Calculated properties

LaGeBO5 (P31), (10-10) surface, ending in O over O, LaGe and O, from the bulk band edges
functional: r²SCAN
ionization energy: 7.6 eV

(101̄2)-oriented B8 barium oxide surface, outermost layer Ba, subsurface 2 O, from the bulk band edges
functional: r²SCAN
ionization energy: 3.3 eV
measured: BaO (Fm-3m): ionisation energy = 5 eV (photoemission threshold)

AuI (gold(I) iodide) (P4₂/ncm), (100) slab, outermost layer a half layer of Au, subsurface I, from the bulk band edges
functional: r2SCAN+rVV10
ionization energy: 5.4 eV

(001)-oriented BeLiP surface (P4/nmm), outermost layer Li, subsurface P, from the bulk band edges
functional: HSE
ionization energy: 3.4 eV

(100)-oriented C₆H₄Cl₂CuN₂S surface (P2₁/m), outermost layer 2 Cl, subsurface C₄N₂H₂S, from the bulk band edges
functional: r2SCAN+rVV10
ionization energy: 7.2 eV

Sc₂Te₃ (scandium(III) telluride) (P2₁/m), (001) slab, outermost layer Te, subsurface Sc, from the bulk band edges
functional: HSE
ionization energy: 6.5 eV

(110)-oriented Y₇LaO₁₂ surface (C2/c), outermost layer YO₂, subsurface Y₂O₂, YO₂ and O, from the bulk band edges
functional: r²SCAN
ionization energy: 5.1 eV

(001)-oriented Al₇CoBi₄O₁₈ surface (P2), outermost layer Bi (out of BiAl), subsurface 2 O, Al (out of BiAl), O, O and CoAlO, from the bulk band edges
functional: HSE
ionization energy: 6.2 eV